Calculated properties

copper zinc aluminum telluride Cu2ZnAlTe4 [I-42m], neutral copper vacancy, 32-atom host supercell; r2SCAN; electronic density of states near the Fermi level (within about 0.4 eV): 0.527 states/eV per atom
AuCu2Sn3 [R-3], (11-20) surface, 3.6 Å film; HSEsol; electronic density of states near the Fermi level (within about 0.2 eV): 0.495 states/eV per atom